Simulation summary

Q: What does ωB97M-V/SMD//B3LYP-D4 with no outer waters give for aqueous [Ru(C2H4NO2)2(OH)(H2O)] (octahedral, doublet, ligand bound by 2 amine N and 2 carboxyl O; ligand, in any protonation state: glycinate)?
A: The Wiberg bond order, Ru–carboxyl O (minimum) is 0.36, the largest Wiberg bond index between Ru and a carboxyl O of the ligand is 0.47, the Ru–ligand Wiberg bond order (amine N donor) is 0.38, the Wiberg index W_Ru–OH is 0.64 and the WBI(Ru–OH₂) is 0.29.